First-principles data

1. Ti(NMe2)4 adsorbed on Ru(0001), with a full layer of H in fcc hollows, coverage 0.99 per nm², intact: r2SCAN+rVV10 (remark: at best metastable, as a reacted form is lower in r2SCAN+rVV10) adsorbate net charge from Bader analysis 0.09 e, work function shift upon adsorption -0.77 eV
2. SiH3SiH2 on Br-precovered Mo(110) (5.3 Br/nm²), 1.12 nm² cell: rev-vdW-DF2 (remark: the layer rearranges into a higher form than its reference, and a lower one may exist; an adsorbed state may be short-lived) q_ads (Bader) -0.42 e, adsorbate-induced work function change -0.07 eV, largest harmonic frequency of the adsorbed species 2159 cm-1